First-principles data

hexagonal IrB3 (P-6m2), (11-20) slab, 8.7 Å thick layer / DFT (r2SCAN) / surface energy 2.0 J/m2
cubic Mo3Ni2N (P4132), v(N) (q = 0) defect, 24-atom supercell / DFT (PBEsol) / density of states within about 0.4 eV of the Fermi level 0.771 states/eV per atom
monoclinic Zr2TaSnSe8 (Pm) / MGGAC / density of states within about 0.4 eV of the Fermi level 0.231 states/eV per atom
monoclinic BaHBrCl (Pm) / DFT (PBEsol) / bulk modulus 31 GPa
orthorhombic GaAl2P3 (C2221), (110) slab, 5.2 Å thick layer / DFT (LDA) / ionization energy 5.9 eV
rhombohedral Ni3AgAl4 (R3m), (11-20) slab, 6.8 Å thick layer / EAM (force field) / surface energy 1.2 J/m2
Cd2OSe (Pnma), (100) surface, 15.0 Å film / hybrid DFT (HSE06) / calculated band gap 0.8 eV
tetragonal WPt9In2 (P4/mmm) / PET-MAD-S 1.6 (machine-learned potential) / bulk modulus 186 GPa
Pb4Sn4Se5STe2 (Fmm2) / PET-OMat-S (machine-learned potential) / volume 30 Å³/atom
chalcopyrite MgSiP2 (I-42d), Sc(Mg) defect, 1-in-16 replacement / DFT (PBEsol) / substitution energy 0.1 eV
Ba2Pt2Al (R-3m), (10-10) surface, 3.8 Å film / SCAN+rVV10 (remark: doubtful: the cells may differ in a second way, such as a distortion that only some of them made, so their differences needn't come from the stated change) / work function 2.4 eV
orthorhombic SnO (P212121), (010) slab, 5.4 Å thick layer / r2SCAN+D3(BJ)-ATM / calculated band gap 2.2 eV; vs experimental value: bulk SnO (P4/nmm): band gap 0.7 eV (indirect, optical absorption)
delafossite AgAlO2 (R-3m), (10-10) surface, 6.7 Å film / PET-MAD-S 1.6 (machine-learned potential) / surface energy 2.6 J/m2
trigonal Sb2Te3 (P-3m1), 2D sheet, 3 monolayers / HSE06+D3 / calculated band gap 0.7 eV; vs experimental value: bulk Sb2Te3 (R-3m): band gap 0.3 eV (300 K)
Ga4Al3As4Sb3 (P1), Ge substituting for As (site 3 of 4), 1 in 8 / r2SCAN+D3(BJ)+SOC (remark: doubtful: it includes the strain energy of another functional's geometry) / substitution energy 1.3 eV
tetragonal Sr2CaAu4Ga3 (P-4m2), v(Sr) (q = 0) defect, 30-atom supercell / DFT (r2SCAN) / mean outward shift of the defect site's first shell of neighbours 0.026 Å / largest shift of a host atom 0.756 Å